With PBEsol, harmonic, we obtain for monoclinic Ac3Zn2Si4 (C2/m) (element: Zn) a one-dimensional root mean square displacement of zinc atoms at 298 K (PBEsol) of 0.091 Å.